| Crystal | Symmetry | Case | Theory | Remark | Result | experiment |
|---|---|---|---|---|---|---|
| C1 Ge1 Pb1 Sn1 | P3m1 | (0001) in-plane biaxial strain of +3% | RPBE | doubtful | mean Fermi velocity 3.065 10⁵ m/s | - |
| La1 O4 Sb1 | Cmc2_1 | - | DFT-LDA | - | formation energy -2.7 eV per atom | - |
| anatase TiO2 | - | (100) in-plane biaxial strain of +3% | GGA-PBEsol | - | mean electron effective mass 0.61 electron masses | unstrained TiO2 (anatase, I41/amd): electron mass = 1 m_e (approximate) |
| lead zirconium titanium oxide (Pb2ZrTiO6) | P4mm | - | GGA-PBEsol | - | calculated band gap 2.3 eV | - |
| ordered Cd0.5Zn2.5P2 | P-42m | - | PET-OMat-S (machine-learned potential) | without LO-TO splitting | highest zone-center phonon frequency 352 cm⁻¹ | - |
| Co-Au-Cu compound CoAu2Cu | C2/m | - | GGA-PBE | doubtful: it includes the strain energy of another functional's geometry | formation energy 0.2 eV per atom | - |
| O6 Pb2 Sb1 Sc1 | Amm2 | - | r2SCAN meta-GGA | without LO-TO splitting | highest zone-center phonon frequency 727 cm⁻¹ | - |
| indium silver oxide (InAgO) | P-42m | - | MACE-MPA-0 (machine-learned potential) | doubtful: it relaxed to a cell whose proportions differ from the given one's by over 8%; without LO-TO splitting | highest zone-center phonon frequency 498 cm⁻¹ | - |